{"formula": "Ga3Cr4Ti2C3", "sg": "No. 15", "xc": "r²SCAN", "n(Ti 3d) per atom summed over filled states": 2.8, "mean energy of the filled titanium 3d states measured from the Fermi level [eV]": -2.84, "n(Cr 3d) per atom summed over filled states": 5.0, "mean energy of the filled chromium 3d states measured from the Fermi level [eV]": -2.72, "n(Ga 4s) per atom summed over filled states": 1.1, "mean energy of the filled gallium 4s states measured from the Fermi level [eV]": -6.78}
{"formula": "TaSe2Br2", "sg": "No. 2", "xc": "r2SCAN+rVV10", "average atomic basin volume of tantalum from Bader analysis [Å^3]": 13.2, "average atomic basin volume of selenium from Bader analysis [Å^3]": 27.0, "average atomic basin volume of bromine from Bader analysis [Å^3]": 31.1}
{"formula": "La2Au4Ga3Sn", "sg": "P-4m2", "xc": "r²SCAN", "shear modulus [GPa]": 32.2, "Young modulus [GPa]": 86.9, "Poisson's ratio": 0.35, "theoretical density [g/cm^3]": 10.6, "K [GPa]": 96.0, "universal elastic anisotropy (AU)": 0.43}
{"formula": "GaIn5F8", "sg": "No. 82", "xc": "r²SCAN", "m* of holes parallel to the (001) plane [mₑ]": 3.1, "hole effective mass along the c axis [mₑ]": 14}
{"formula": "MoSi", "sg": "No. 63", "xc": "r²SCAN", "absorption cross section per particle volume (C_abs/V) for a small sphere immersed in water, 400 to 700 nm [μm²/μm³]": 11, "absorption cross section per particle volume (C_abs/V) for a small sphere immersed in water, 700 to 1350 nm [μm²/μm³]": 4.7}
{"formula": "Cs2CO3", "sg": "No. 14", "xc": "r²SCAN", "calculated lowest direct bandgap [eV]": 4.00}
{"formula": "Al22Mo5", "sg": "No. 43", "xc": "r²SCAN", "Mo 4d PDOS at EF (states/eV/Mo atom)": 0.34, "Al 3p PDOS at EF (states/eV/Al atom)": 0.070}
{"formula": "KTaP4O13", "sg": "No. 19", "xc": "r²SCAN", "Pugh's ductility index (B/G)": 1.00, "longitudinal sound velocity vL [km/s]": 4.84, "transverse speed of sound [km/s]": 3.17, "average sound velocity [km/s]": 3.47, "Debye characteristic temperature [K]": 428, "minimum phonon thermal conductivity [W m⁻¹ K⁻¹]": 1.1}
{"formula": "PdCo2KCl8", "sg": "No. 2", "xc": "HSE06", "calculated Eg [eV]": 1.28}
{"formula": "Ga2In2MgSr", "sg": "No. 164", "xc": "r²SCAN", "C11 [GPa]": 57.6, "C12 [GPa]": 49.2, "C13 [GPa]": 21.8, "C33 [GPa]": 64.8, "C44 [GPa]": 23.7, "C14 [GPa]": 5.8}
{"formula": "NpSc3Tl4Se8", "sg": "No. 166", "xc": "r2SCAN+rVV10", "enthalpy of formation [eV atom⁻¹]": -1.42}
{"formula": "YPtCuSi2", "sg": "P4/nmm", "xc": "r²SCAN", "resistivity × MFP, worst axis [×10⁻¹⁶ Ω m²]": 21.5}
{"formula": "AgTmTe2", "sg": "No. 164", "xc": "r2SCAN+rVV10", "occupied Te 5p band center relative to the valence band maximum [eV]": -2.77}
{"formula": "Am2CePo3", "sg": "No. 71", "xc": "r2SCAN+rVV10", "calculated energy gap including spin-orbit interaction [eV]": 0.00}
{"formula": "Ag5Ba2Ge3", "sg": "No. 115", "xc": "r²SCAN", "n(Ge 4p) per atom summed over filled states": 3.1, "mean energy of the filled germanium 4p states measured from the Fermi level [eV]": -2.84}
{"formula": "ZnCuRhSc", "sg": "No. 119", "xc": "r²SCAN", "Sc 3d PDOS at EF (states/eV/Sc atom)": 0.68, "Rh 4d PDOS at EF (states/eV/Rh atom)": 0.26, "Cu 3d PDOS at EF (states/eV/Cu atom)": 0.059, "Zn 3d PDOS at EF (states/eV/Zn atom)": 0.011}
{"formula": "Bi2In3Ca", "sg": "No. 15", "xc": "r2SCAN+rVV10", "average atomic basin volume of calcium from Bader analysis [Å^3]": 15.3, "average atomic basin volume of indium from Bader analysis [Å^3]": 27.8, "average atomic basin volume of bismuth from Bader analysis [Å^3]": 36.8}
{"formula": "InZnLa", "sg": "No. 194", "xc": "r²SCAN", "net spin moment [μB per atom]": 0.00}
{"formula": "Ni2Rh4Sn2B", "sg": "I4/mmm", "xc": "r²SCAN", "volume per atom [Å³/atom]": 13.6}
{"formula": "RuAcRa2O6", "sg": "No. 148", "xc": "r²SCAN", "m* of holes parallel to the (001) plane [mₑ]": 3.7, "hole effective mass along the c axis [mₑ]": 3.4}
{"formula": "SnPdAu2", "sg": "No. 216", "xc": "r²SCAN", "wavelength at the reflectance minimum [nm]": 660, "reflectance at the local minimum of the reflection spectrum [%]": 49}
{"formula": "Ru2YGe3", "sg": "No. 63", "xc": "r²SCAN", "reflectivity (450 nm) [%]": 45, "reflectivity (550 nm) [%]": 45, "reflectivity (633 nm) [%]": 46, "reflectivity (650 nm) [%]": 47}
{"formula": "Y2PoS2", "sg": "No. 164", "xc": "r2SCAN+rVV10", "energy separation ΔE to the next valence band [eV]": 0.00}
{"formula": "C8H12N12", "sg": "No. 14", "xc": "r2SCAN+rVV10", "volume per atom [Å³/atom]": 9.5}